Computed values

compound & space group & case & theory & result \\
\hline
TiIn2Sn & P2/m & - & PET-OMat, harmonic, on a structure that the potential relaxed and DFT didn't & lowest optical phonon at Γ (negative if imaginary) by a learned potential 25 cm⁻¹; highest phonon at Γ without the LO shift by a learned potential 231 cm⁻¹; lowest phonon among the waves that double the cell (negative if imaginary) by a learned potential 13 cm⁻¹; most imaginary phonon (negative, or 0 if there is none) by a learned potential 0 cm⁻¹; top of the phonon spectrum by a learned potential 256 cm⁻¹; mean phonon frequency by a learned potential 118 cm⁻¹ \\
GeV$_2$S$_5$ & P-4m2, #115 & - & PET-OMat, harmonic, on a structure that the potential relaxed and DFT didn't & lowest optical phonon at Γ (negative if imaginary) by a learned potential 27 cm⁻¹; highest phonon at Γ without the LO shift by a learned potential 467 cm⁻¹; lowest phonon among the waves that double the cell (negative if imaginary) by a learned potential 12 cm⁻¹; most imaginary phonon (negative, or 0 if there is none) by a learned potential 0 cm⁻¹; top of the phonon spectrum by a learned potential 467 cm⁻¹; mean phonon frequency by a learned potential 237 cm⁻¹ \\
Bi$_2$CrSbS$_6$ & P2$_1$/m, #11 & - & PET-OMat, harmonic, on a structure that the potential relaxed and DFT didn't & lowest optical phonon at Γ (negative if imaginary) by a learned potential 19 cm⁻¹; highest phonon at Γ without the LO shift by a learned potential 334 cm⁻¹; lowest phonon among the waves that double the cell (negative if imaginary) by a learned potential 9 cm⁻¹; most imaginary phonon (negative, or 0 if there is none) by a learned potential 0 cm⁻¹; top of the phonon spectrum by a learned potential 335 cm⁻¹; mean phonon frequency by a learned potential 173 cm⁻¹ \\
Ba$_2$Y$_2$S$_5$ & P2$_1$/m, #11 & - & PET-MAD, harmonic, on a structure that the potential relaxed and DFT didn't & lowest optical phonon at Γ (negative if imaginary) by a learned potential 22 cm⁻¹; highest phonon at Γ without the LO shift by a learned potential 316 cm⁻¹; lowest phonon among the waves that double the cell (negative if imaginary) by a learned potential -2 cm⁻¹; top of the phonon spectrum by a learned potential 334 cm⁻¹ \\
NiInC & Pm & - & PET-MAD, harmonic, on a structure that the potential relaxed and DFT didn't & lowest optical phonon at Γ (negative if imaginary) by a learned potential 8 cm⁻¹; highest phonon at Γ without the LO shift by a learned potential 1494 cm⁻¹; lowest phonon among the waves that double the cell (negative if imaginary) by a learned potential 1 cm⁻¹; most imaginary phonon (negative, or 0 if there is none) by a learned potential 0 cm⁻¹; top of the phonon spectrum by a learned potential 1558 cm⁻¹; mean phonon frequency by a learned potential 402 cm⁻¹ \\
TiRu$_2$P$_3$ & P2$_1$/c, #14 & - & PET-MAD, harmonic, on a structure that the potential relaxed and DFT didn't & lowest optical phonon at Γ (negative if imaginary) by a learned potential 87 cm⁻¹; highest phonon at Γ without the LO shift by a learned potential 436 cm⁻¹; lowest phonon among the waves that double the cell (negative if imaginary) by a learned potential 59 cm⁻¹; most imaginary phonon (negative, or 0 if there is none) by a learned potential 0 cm⁻¹; top of the phonon spectrum by a learned potential 436 cm⁻¹; mean phonon frequency by a learned potential 244 cm⁻¹ \\
Ni$_3$PdSb$_3$ & R-3m, #166 & - & a learned potential, harmonic, on a structure that the potential relaxed and DFT didn't & lowest optical phonon at Γ (negative if imaginary) by a learned potential 45 cm⁻¹; highest phonon at Γ without the LO shift by a learned potential 283 cm⁻¹; lowest phonon among the waves that double the cell (negative if imaginary) by a learned potential 24 cm⁻¹; most imaginary phonon (negative, or 0 if there is none) by a learned potential 0 cm⁻¹; top of the phonon spectrum by a learned potential 289 cm⁻¹; mean phonon frequency by a learned potential 150 cm⁻¹ \\
Sc$_3$N & R-3m, #166 & - & a learned potential, harmonic, on a structure that the potential relaxed and DFT didn't & lowest optical phonon at Γ (negative if imaginary) by a learned potential 59 cm⁻¹; highest phonon at Γ without the LO shift by a learned potential 529 cm⁻¹; lowest phonon among the waves that double the cell (negative if imaginary) by a learned potential 30 cm⁻¹; most imaginary phonon (negative, or 0 if there is none) by a learned potential 0 cm⁻¹; top of the phonon spectrum by a learned potential 565 cm⁻¹; mean phonon frequency by a learned potential 278 cm⁻¹ \\
BaCa$_2$O$_3$ & Pmma, #51 & - & PET-MAD, harmonic, on a structure that the potential relaxed and DFT didn't & lowest optical phonon at Γ (negative if imaginary) by a learned potential 14 cm⁻¹; highest phonon at Γ without the LO shift by a learned potential 567 cm⁻¹; lowest phonon among the waves that double the cell (negative if imaginary) by a learned potential 7 cm⁻¹; most imaginary phonon (negative, or 0 if there is none) by a learned potential 0 cm⁻¹; top of the phonon spectrum by a learned potential 570 cm⁻¹; mean phonon frequency by a learned potential 248 cm⁻¹ \\
GeMoO5 & P-1 & - & PET-MAD, harmonic, on a structure that the potential relaxed and DFT didn't & lowest optical phonon at Γ (negative if imaginary) by a learned potential 33 cm⁻¹; highest phonon at Γ without the LO shift by a learned potential 970 cm⁻¹; lowest phonon among the waves that double the cell (negative if imaginary) by a learned potential 15 cm⁻¹; most imaginary phonon (negative, or 0 if there is none) by a learned potential 0 cm⁻¹; top of the phonon spectrum by a learned potential 986 cm⁻¹; mean phonon frequency by a learned potential 415 cm⁻¹ \\
YCu$_3$O$_6$ & P-3m1, #164 & - & PET-MAD, harmonic, on a structure that the potential relaxed and DFT didn't & lowest optical phonon at Γ (negative if imaginary) by a learned potential 45 cm⁻¹; highest phonon at Γ without the LO shift by a learned potential 653 cm⁻¹; lowest phonon among the waves that double the cell (negative if imaginary) by a learned potential -145 cm⁻¹; most imaginary phonon (negative, or 0 if there is none) by a learned potential -145 cm⁻¹; top of the phonon spectrum by a learned potential 663 cm⁻¹ \\
SrC$_3$ & P6$_3$/mmc, #194 & - & PET-MAD, harmonic, on a structure that the potential relaxed and DFT didn't & lowest optical phonon at Γ (negative if imaginary) by a learned potential 33 cm⁻¹; highest phonon at Γ without the LO shift by a learned potential 1678 cm⁻¹; lowest phonon among the waves that double the cell (negative if imaginary) by a learned potential 20 cm⁻¹; most imaginary phonon (negative, or 0 if there is none) by a learned potential 0 cm⁻¹; top of the phonon spectrum by a learned potential 1678 cm⁻¹; mean phonon frequency by a learned potential 567 cm⁻¹ \\
Ir$_3$Pt$_2$P$_2$ & Cmcm, #63 & - & PET-MAD, harmonic, on a structure that the potential relaxed and DFT didn't & lowest optical phonon at Γ (negative if imaginary) by a learned potential 34 cm⁻¹; highest phonon at Γ without the LO shift by a learned potential 454 cm⁻¹; lowest phonon among the waves that double the cell (negative if imaginary) by a learned potential 19 cm⁻¹; most imaginary phonon (negative, or 0 if there is none) by a learned potential 0 cm⁻¹; top of the phonon spectrum by a learned potential 454 cm⁻¹; mean phonon frequency by a learned potential 187 cm⁻¹ \\
InTaO & P4mm & - & PET-MAD, harmonic, on a structure that the potential relaxed and DFT didn't & lowest optical phonon at Γ (negative if imaginary) by a learned potential -18 cm⁻¹; highest phonon at Γ without the LO shift by a learned potential 577 cm⁻¹; lowest phonon among the waves that double the cell (negative if imaginary) by a learned potential -165 cm⁻¹; most imaginary phonon (negative, or 0 if there is none) by a learned potential -165 cm⁻¹; top of the phonon spectrum by a learned potential 604 cm⁻¹ \\
VZnC & P4/nmm & - & PET-MAD, harmonic, on a structure that the potential relaxed and DFT didn't & lowest optical phonon at Γ (negative if imaginary) by a learned potential -4 cm⁻¹; highest phonon at Γ without the LO shift by a learned potential 648 cm⁻¹; lowest phonon among the waves that double the cell (negative if imaginary) by a learned potential -34 cm⁻¹; most imaginary phonon (negative, or 0 if there is none) by a learned potential -35 cm⁻¹; top of the phonon spectrum by a learned potential 756 cm⁻¹ \\
Y$_3$WN$_5$ & P2$_1$/m, #11 & - & PET-MAD, harmonic, on a structure that the potential relaxed and DFT didn't & lowest optical phonon at Γ (negative if imaginary) by a learned potential 67 cm⁻¹; highest phonon at Γ without the LO shift by a learned potential 915 cm⁻¹; lowest phonon among the waves that double the cell (negative if imaginary) by a learned potential 40 cm⁻¹; most imaginary phonon (negative, or 0 if there is none) by a learned potential 0 cm⁻¹; top of the phonon spectrum by a learned potential 915 cm⁻¹; mean phonon frequency by a learned potential 351 cm⁻¹ \\
YCoHfN$_3$ & Pnma, #62 & - & PET-OMat, harmonic, on a structure that the potential relaxed and DFT didn't & lowest optical phonon at Γ (negative if imaginary) by a learned potential 63 cm⁻¹; highest phonon at Γ without the LO shift by a learned potential 914 cm⁻¹; lowest phonon among the waves that double the cell (negative if imaginary) by a learned potential 42 cm⁻¹; most imaginary phonon (negative, or 0 if there is none) by a learned potential 0 cm⁻¹; top of the phonon spectrum by a learned potential 925 cm⁻¹; mean phonon frequency by a learned potential 333 cm⁻¹ \\
SrFe$_6$Sb & P-1, #2 & - & PET-OMat, harmonic, on a structure that the potential relaxed and DFT didn't & lowest optical phonon at Γ (negative if imaginary) by a learned potential 15 cm⁻¹; highest phonon at Γ without the LO shift by a learned potential 294 cm⁻¹; lowest phonon among the waves that double the cell (negative if imaginary) by a learned potential 6 cm⁻¹; most imaginary phonon (negative, or 0 if there is none) by a learned potential 0 cm⁻¹; top of the phonon spectrum by a learned potential 302 cm⁻¹; mean phonon frequency by a learned potential 184 cm⁻¹ \\
LaGa$_3$O$_6$ & C2/c, #15 & - & PET-MAD, harmonic, on a structure that the potential relaxed and DFT didn't & lowest optical phonon at Γ (negative if imaginary) by a learned potential 68 cm⁻¹; highest phonon at Γ without the LO shift by a learned potential 777 cm⁻¹; lowest phonon among the waves that double the cell (negative if imaginary) by a learned potential 54 cm⁻¹; most imaginary phonon (negative, or 0 if there is none) by a learned potential 0 cm⁻¹; top of the phonon spectrum by a learned potential 780 cm⁻¹; mean phonon frequency by a learned potential 351 cm⁻¹ \\
RuCu3Si3 & R3 & - & PET-MAD, harmonic, on a structure that the potential relaxed and DFT didn't & lowest optical phonon at Γ (negative if imaginary) by a learned potential 117 cm⁻¹; highest phonon at Γ without the LO shift by a learned potential 385 cm⁻¹; lowest phonon among the waves that double the cell (negative if imaginary) by a learned potential 82 cm⁻¹; most imaginary phonon (negative, or 0 if there is none) by a learned potential 0 cm⁻¹; top of the phonon spectrum by a learned potential 448 cm⁻¹; mean phonon frequency by a learned potential 222 cm⁻¹ \\
Y2BiO5 & P-1 & - & PET-MAD, harmonic, on a structure that the potential relaxed and DFT didn't & lowest optical phonon at Γ (negative if imaginary) by a learned potential 65 cm⁻¹; highest phonon at Γ without the LO shift by a learned potential 644 cm⁻¹; lowest phonon among the waves that double the cell (negative if imaginary) by a learned potential 42 cm⁻¹; most imaginary phonon (negative, or 0 if there is none) by a learned potential 0 cm⁻¹; top of the phonon spectrum by a learned potential 650 cm⁻¹; mean phonon frequency by a learned potential 305 cm⁻¹ \\
RbSr$_2$AsI$_2$ & P-3m1, #164 & - & PET-MAD, harmonic, on a structure that the potential relaxed and DFT didn't & lowest optical phonon at Γ (negative if imaginary) by a learned potential 46 cm⁻¹; highest phonon at Γ without the LO shift by a learned potential 170 cm⁻¹; lowest phonon among the waves that double the cell (negative if imaginary) by a learned potential 28 cm⁻¹; most imaginary phonon (negative, or 0 if there is none) by a learned potential 0 cm⁻¹; top of the phonon spectrum by a learned potential 182 cm⁻¹; mean phonon frequency by a learned potential 92 cm⁻¹ \\
NiInO3 & P21/c & - & PET-OMat, harmonic, on a structure that the potential relaxed and DFT didn't & lowest optical phonon at Γ (negative if imaginary) by a learned potential 75 cm⁻¹; highest phonon at Γ without the LO shift by a learned potential 580 cm⁻¹; lowest phonon among the waves that double the cell (negative if imaginary) by a learned potential 42 cm⁻¹; most imaginary phonon (negative, or 0 if there is none) by a learned potential 0 cm⁻¹; top of the phonon spectrum by a learned potential 580 cm⁻¹; mean phonon frequency by a learned potential 306 cm⁻¹ \\
SrHf$_2$CoP$_4$ & R3m, #160 & - & PET-OMat, harmonic, on a structure that the potential relaxed and DFT didn't & lowest optical phonon at Γ (negative if imaginary) by a learned potential 39 cm⁻¹; highest phonon at Γ without the LO shift by a learned potential 479 cm⁻¹; lowest phonon among the waves that double the cell (negative if imaginary) by a learned potential 21 cm⁻¹; most imaginary phonon (negative, or 0 if there is none) by a learned potential 0 cm⁻¹; top of the phonon spectrum by a learned potential 485 cm⁻¹; mean phonon frequency by a learned potential 212 cm⁻¹ \\
BiIn$_3$Te$_6$ & P2$_1$/m, #11 & - & PET-MAD, harmonic, on a structure that the potential relaxed and DFT didn't & lowest optical phonon at Γ (negative if imaginary) by a learned potential 3 cm⁻¹; highest phonon at Γ without the LO shift by a learned potential 208 cm⁻¹; lowest phonon among the waves that double the cell (negative if imaginary) by a learned potential 1 cm⁻¹; most imaginary phonon (negative, or 0 if there is none) by a learned potential 0 cm⁻¹; top of the phonon spectrum by a learned potential 208 cm⁻¹; mean phonon frequency by a learned potential 94 cm⁻¹ \\
Y3S5 & P21 & - & PET-MAD, harmonic, on a structure that the potential relaxed and DFT didn't & lowest optical phonon at Γ (negative if imaginary) by a learned potential 21 cm⁻¹; highest phonon at Γ without the LO shift by a learned potential 415 cm⁻¹; lowest phonon among the waves that double the cell (negative if imaginary) by a learned potential 11 cm⁻¹; most imaginary phonon (negative, or 0 if there is none) by a learned potential 0 cm⁻¹; top of the phonon spectrum by a learned potential 415 cm⁻¹; mean phonon frequency by a learned potential 199 cm⁻¹ \\
K$_4$LiSn$_2$N$_3$ & C2/c, #15 & - & PET-OMat, harmonic, on a structure that the potential relaxed and DFT didn't & lowest optical phonon at Γ (negative if imaginary) by a learned potential -15 cm⁻¹; highest phonon at Γ without the LO shift by a learned potential 1615 cm⁻¹; lowest phonon among the waves that double the cell (negative if imaginary) by a learned potential -21 cm⁻¹; top of the phonon spectrum by a learned potential 1615 cm⁻¹ \\
Cu$_5$Si$_2$ & Ibam, #72 & - & PET-MAD, harmonic, on a structure that the potential relaxed and DFT didn't & lowest optical phonon at Γ (negative if imaginary) by a learned potential -23 cm⁻¹; highest phonon at Γ without the LO shift by a learned potential 369 cm⁻¹; lowest phonon among the waves that double the cell (negative if imaginary) by a learned potential 48 cm⁻¹; most imaginary phonon (negative, or 0 if there is none) by a learned potential -23 cm⁻¹; top of the phonon spectrum by a learned potential 375 cm⁻¹ \\
HfNiAs$_2$ & P6$_3$/mmc, #194 & - & PET-MAD, harmonic, on a structure that the potential relaxed and DFT didn't & lowest optical phonon at Γ (negative if imaginary) by a learned potential 32 cm⁻¹; highest phonon at Γ without the LO shift by a learned potential 250 cm⁻¹; lowest phonon among the waves that double the cell (negative if imaginary) by a learned potential 20 cm⁻¹; most imaginary phonon (negative, or 0 if there is none) by a learned potential 0 cm⁻¹; top of the phonon spectrum by a learned potential 256 cm⁻¹; mean phonon frequency by a learned potential 164 cm⁻¹ \\
YCuTeS & P3m1 & element: Cu & a learned potential, harmonic, on a structure that the potential relaxed and DFT didn't & lowest optical phonon at Γ (negative if imaginary) by a learned potential 83 cm⁻¹; highest phonon at Γ without the LO shift by a learned potential 303 cm⁻¹; lowest phonon among the waves that double the cell (negative if imaginary) by a learned potential 30 cm⁻¹; most imaginary phonon (negative, or 0 if there is none) by a learned potential 0 cm⁻¹; top of the phonon spectrum by a learned potential 329 cm⁻¹; mean phonon frequency by a learned potential 151 cm⁻¹ \\
Ni$_7$B & C2/m, #12 & - & PET-OMat, harmonic, on a structure that the potential relaxed and DFT didn't & lowest optical phonon at Γ (negative if imaginary) by a learned potential 18 cm⁻¹; highest phonon at Γ without the LO shift by a learned potential 587 cm⁻¹; lowest phonon among the waves that double the cell (negative if imaginary) by a learned potential 8 cm⁻¹; most imaginary phonon (negative, or 0 if there is none) by a learned potential 0 cm⁻¹; top of the phonon spectrum by a learned potential 648 cm⁻¹; mean phonon frequency by a learned potential 241 cm⁻¹ \\
ScRu$_3$Ge & Pnma, #62 & - & PET-MAD, harmonic, on a structure that the potential relaxed and DFT didn't & lowest optical phonon at Γ (negative if imaginary) by a learned potential 71 cm⁻¹; highest phonon at Γ without the LO shift by a learned potential 286 cm⁻¹; lowest phonon among the waves that double the cell (negative if imaginary) by a learned potential 44 cm⁻¹; most imaginary phonon (negative, or 0 if there is none) by a learned potential 0 cm⁻¹; top of the phonon spectrum by a learned potential 295 cm⁻¹; mean phonon frequency by a learned potential 184 cm⁻¹ \\